Calculated properties

amorphous In-Zn oxide (In:Zn = 1:5), Zn atom (neighbours O at 1.94, 1.96, 1.96 and 2.14 Å; nearest metal Zn at 2.82 Å; 1.97 Å from the defect) at an O vacancy (charge +1; the missing O was bonded to 2 In and 2 Zn; nearest metals Zn at 2.0 Å, In at 2.3 Å, Zn at 2.5 Å, In at 2.9 Å and Zn at 3.3 Å) by r2SCAN (remark: not checked against measurements; a learned potential made the glass; it may ionize in a larger cell; the isotropic part lacks core polarization; this form is never the stable one in HSE06) → zinc-67 isotropic hyperfine constant 50.3 MHz, ⁶⁷Zn hyperfine tensor eigenvalue closest to zero 47.0 MHz, ⁶⁷Zn hyperfine principal value (intermediate in magnitude) 49.0 MHz, largest-magnitude principal component of the zinc-67 hyperfine interaction 55.0 MHz
amorphous In-Ga-Zn-O (In:Ga:Zn = 1:1:2), Zn atom (neighbours O at 1.89, 2.04 and 2.09 Å; nearest metal Zn at 2.56 Å; 2.07 Å from the defect) at an O vacancy (charge +1; the missing O was bonded to 1 In, 1 Ga and 2 Zn; nearest metals Zn at 1.8 Å, Zn at 2.1 Å, In at 2.1 Å, Ga at 2.4 Å and Zn at 3.5 Å) by LAK on r2SCAN geometries (remark: not checked against measurements; a learned potential made the glass; it may ionize in a larger cell; the isotropic part lacks core polarization; this form is never the stable one in HSE06) → zinc-67 isotropic hyperfine constant 203 MHz, ⁶⁷Zn hyperfine tensor eigenvalue closest to zero 191 MHz, ⁶⁷Zn hyperfine principal value (intermediate in magnitude) 194 MHz, largest-magnitude principal component of the zinc-67 hyperfine interaction 223 MHz
amorphous Ga-Zn oxide (Ga:Zn = 2:1), Zn atom (neighbours O at 1.91, 1.95, 1.97 and 2.07 Å; nearest metal Ga at 2.98 Å; 3.6 Å from the defect) at an O vacancy holding one H (charge 0; as H on metal; the missing O was bonded to 2 Ga and 1 Zn; nearest metals Zn at 1.6 Å, Ga at 1.9 Å, Ga at 2.2 Å, Zn at 3.3 Å and Zn at 3.6 Å) by LAK on r2SCAN geometries (remark: not checked against measurements; a learned potential made the glass; the isotropic part lacks core polarization; this form is never the stable one in HSE06) → zinc-67 isotropic hyperfine constant -10.6 MHz, ⁶⁷Zn hyperfine tensor eigenvalue closest to zero -9.9 MHz, ⁶⁷Zn hyperfine principal value (intermediate in magnitude) -10.7 MHz, largest-magnitude principal component of the zinc-67 hyperfine interaction -11.1 MHz
amorphous InGaZnO4 of low density (5.53 g/cm³), Zn atom (neighbours O at 1.86, 1.90, 2.17 and 2.21 Å; nearest metal Zn at 2.75 Å; 2.64 Å from the defect) at an O vacancy holding one H (charge 0; as H on metal; the missing O was bonded to 1 In, 2 Ga and 1 Zn; nearest metals Ga at 1.8 Å, In at 2.5 Å, Ga at 2.6 Å, Zn at 2.6 Å and Zn at 3.3 Å) by LAK on r2SCAN geometries (remark: not checked against measurements; a learned potential made the glass; it may ionize in a larger cell; the isotropic part lacks core polarization; this form is never the stable one in HSE06) → zinc-67 isotropic hyperfine constant 2.2 MHz, ⁶⁷Zn hyperfine tensor eigenvalue closest to zero 1.3 MHz, ⁶⁷Zn hyperfine principal value (intermediate in magnitude) -7.3 MHz, largest-magnitude principal component of the zinc-67 hyperfine interaction 12.5 MHz
amorphous In-Ga-Zn-O (In:Ga:Zn = 1:3:2), Zn atom (neighbours O at 1.91, 1.93, 1.99 and 2.00 Å; nearest metal Zn at 2.74 Å; 4.83 Å from the defect) at an O vacancy (charge +1; the missing O was bonded to 2 Ga and 1 Zn; nearest metals Ga at 1.6 Å, Ga at 1.9 Å, Zn at 2.1 Å, Zn at 3.8 Å and Ga at 3.8 Å) by LAK on r2SCAN geometries (remark: not checked against measurements; a learned potential made the glass; the isotropic part lacks core polarization; this form is never the stable one in HSE06) → zinc-67 isotropic hyperfine constant 12.0 MHz, ⁶⁷Zn hyperfine tensor eigenvalue closest to zero 11.2 MHz, ⁶⁷Zn hyperfine principal value (intermediate in magnitude) 11.6 MHz, largest-magnitude principal component of the zinc-67 hyperfine interaction 13.1 MHz
amorphous oxide of Ga and Zn in the atomic ratio 1:5, Zn atom (neighbours O at 1.85, 1.96, 2.09 and 2.13 Å; nearest metal Zn at 2.80 Å; 5.38 Å from the defect) at an O vacancy (charge +1; the missing O was bonded to 4 Zn; nearest metals Zn at 1.8 Å, Zn at 1.9 Å, Zn at 2.0 Å, Zn at 2.4 Å and Zn at 3.1 Å) by r2SCAN (remark: not checked against measurements; a learned potential made the glass; the isotropic part lacks core polarization; this form is never the stable one in HSE06) → zinc-67 isotropic hyperfine constant 12.1 MHz, ⁶⁷Zn hyperfine tensor eigenvalue closest to zero 11.3 MHz, ⁶⁷Zn hyperfine principal value (intermediate in magnitude) 11.6 MHz, largest-magnitude principal component of the zinc-67 hyperfine interaction 13.5 MHz
amorphous In-Ga-Zn-O (In:Ga:Zn = 1:3:6), Zn atom (neighbours O at 1.89, 2.07 and 2.10 Å; nearest metal Ga at 2.79 Å; 1.72 Å from the defect) at an O vacancy (charge +1; the missing O was bonded to 1 Ga and 2 Zn; nearest metals Zn at 1.7 Å, Ga at 1.7 Å, Zn at 2.3 Å, Zn at 2.6 Å and Ga at 3.3 Å) by HSE06 on r2SCAN geometries (remark: not checked against measurements; a learned potential made the glass; the isotropic part lacks core polarization; this form is never the stable one in HSE06) → zinc-67 isotropic hyperfine constant 207 MHz, ⁶⁷Zn hyperfine tensor eigenvalue closest to zero 196 MHz, ⁶⁷Zn hyperfine principal value (intermediate in magnitude) 200 MHz, largest-magnitude principal component of the zinc-67 hyperfine interaction 224 MHz
amorphous oxide of Ga and Zn in the atomic ratio 1:2, Zn atom (neighbours O at 1.92, 1.93 and 1.93 Å; nearest metal Zn at 2.91 Å; 2.05 Å from the defect) at an O vacancy (charge +1; the missing O was bonded to 4 Zn; nearest metals Zn at 1.8 Å, Zn at 2.0 Å, Zn at 2.1 Å, Ga at 2.9 Å and Zn at 3.0 Å) by LAK on r2SCAN geometries (remark: not checked against measurements; a learned potential made the glass; the isotropic part lacks core polarization; this form is never the stable one in HSE06) → zinc-67 isotropic hyperfine constant 45.7 MHz, ⁶⁷Zn hyperfine tensor eigenvalue closest to zero 41.4 MHz, ⁶⁷Zn hyperfine principal value (intermediate in magnitude) 42.1 MHz, largest-magnitude principal component of the zinc-67 hyperfine interaction 53.5 MHz
amorphous In-Ga-Zn-O (In:Ga:Zn = 5:1:6), Zn atom (neighbours O at 1.90, 1.97, 2.00 and 2.17 Å; nearest metal Zn at 2.95 Å; 4.84 Å from the defect) at an O vacancy (charge +1; the missing O was bonded to 1 In, 1 Ga and 1 Zn; nearest metals Ga at 1.8 Å, Zn at 2.1 Å, In at 2.4 Å, Zn at 3.3 Å and Zn at 3.8 Å) by r2SCAN (remark: not checked against measurements; a learned potential made the glass; it may ionize in a larger cell; the isotropic part lacks core polarization; this form is never the stable one in HSE06) → zinc-67 isotropic hyperfine constant 18.7 MHz, ⁶⁷Zn hyperfine tensor eigenvalue closest to zero 17.6 MHz, ⁶⁷Zn hyperfine principal value (intermediate in magnitude) 18.0 MHz, largest-magnitude principal component of the zinc-67 hyperfine interaction 20.7 MHz
amorphous oxide of In and Zn in the atomic ratio 1:1, Zn atom (neighbours O at 1.96, 2.02 and 2.04 Å; nearest metal Zn at 2.78 Å; 1.72 Å from the defect) with the most spin in its sphere at an O vacancy (charge +1; the missing O was bonded to 1 In and 2 Zn; nearest metals Zn at 1.7 Å, Zn at 1.9 Å, In at 2.4 Å, In at 3.4 Å and Zn at 3.6 Å) by LAK on r2SCAN geometries (remark: not checked against measurements; a learned potential made the glass; it may ionize in a larger cell; the isotropic part lacks core polarization; this form is never the stable one in HSE06) → zinc-67 isotropic hyperfine constant 381 MHz, ⁶⁷Zn hyperfine tensor eigenvalue closest to zero 370 MHz, ⁶⁷Zn hyperfine principal value (intermediate in magnitude) 370 MHz, largest-magnitude principal component of the zinc-67 hyperfine interaction 403 MHz
amorphous oxide of In and Zn in the atomic ratio 1:3, Zn atom (neighbours O at 1.92, 1.93 and 2.03 Å; nearest metal Zn at 2.59 Å; 1.8 Å from the defect) with the most spin in its sphere at an O vacancy (charge +1; the missing O was bonded to 2 In and 2 Zn; nearest metals Zn at 1.8 Å, Zn at 2.3 Å, In at 2.4 Å, In at 2.6 Å and Zn at 2.8 Å) by LAK on r2SCAN geometries (remark: not checked against measurements; a learned potential made the glass; it may ionize in a larger cell; the isotropic part lacks core polarization; this form is never the stable one in HSE06) → zinc-67 isotropic hyperfine constant 367 MHz, ⁶⁷Zn hyperfine tensor eigenvalue closest to zero 356 MHz, ⁶⁷Zn hyperfine principal value (intermediate in magnitude) 357 MHz, largest-magnitude principal component of the zinc-67 hyperfine interaction 388 MHz